DFT results

Crystal & Case & Functional & Remark & Stable charge across the gap of Ge [e] \\
\hline
an O dangling bond (backed by one Ge) with F in place of the O near the interface of GeO2 on Ge(001) (model 2) & 4.3 Å into the amorphous GeO2 from interface 2 & HISS & one site in one model; shallow levels aren't counted & 0.00 \\